Computed values

Formula & System & Method & Remark & Arrhenius E$_{a}$ of the reaction from the adsorbed state at 250 °C [eV] & lg(k/s⁻¹) for the reaction starting from the adsorbed state, 250 °C & log k$_{b}$ (base 10, backward reaction, s⁻¹) at 250 °C & log10 γ (γ = reaction probability per collision) at 250 °C \\
\hline
amorphous SiO$_{2}$ surface with OH groups at a density of 4.1 nm⁻², following the adsorption step Ru(PhEt)(Et-chd) + O-H* → O-Ru(PhEt)(Et-chd·H)* & reaction Ru(PhEt)(Et-chd·H)* + H2 → RuH(PhEt)* + Et-chd·H2, 1.45 nm² cell, gas at 10 Pa & transition-state theory on optB88-vdW//r2SCAN+rVV10 & not checked against measurements; a higher saddle may lie on the way; a lower path may exist; one patch of a glass that a learned potential made; the precursor's own reaction is doubtful; the slab has a lower form & 0.84 & 3.5 & 2.5 & -9.5 \\
Ru(10-10) (clean surface) & reaction aniline → C6H6N* + H* (by C-H scission), 0.92 nm² cell, gas at 10 Pa & transition-state theory on optB88-vdW//r2SCAN+rVV10 & r2SCAN+rVV10 missed its lab check on sticking probabilities; its electronic state is in doubt; r2SCAN+rVV10's magnetism here may be an artefact & 0.26 & 10.6 & 6.4 & 0.0 \\
β-Si3N4(0001) with 6.0 Cl and 6.0 NH per nm² & reaction Cl* + SiMe3(NMe2) → NMe2* + SiMe3Cl (SiMe3(NMe2) = (dimethylamino)trimethylsilane), 1.50 nm² cell, gas at 10 Pa & transition-state theory on optB88-vdW//r2SCAN+rVV10 & r2SCAN+rVV10 missed its lab check on sticking probabilities; the saddle covers only part of the step & 3.57 & -26.5 & -26.1 & -38.5 \\